Simulation summary

* gas-phase dissociative electron attachment e⁻ + Si(iPr)3 → Si(iPr)2 + iPr⁻: PBE0-D3(BJ)//ωB97X-D3(BJ) (remark: not checked against measurements) thermochemical threshold energy at 0 K 2.80 eV